{"formula": "BeSi34B2C36", "sg": "Cm", "xc": "DFT (r2SCAN)", "B0 [GPa]": 227}
{"formula": "ScMo3", "sg": "P4/nmm", "xc": "DFT (r2SCAN)", "B0 [GPa]": 146}
{"formula": "Fe2Au", "sg": "I41/amd, No. 141", "xc": "DFT (r2SCAN)", "B0 [GPa]": 156}
{"formula": "Cs4Zn5W6O25", "sg": "R3, No. 146", "xc": "DFT (r2SCAN)", "B0 [GPa]": 13}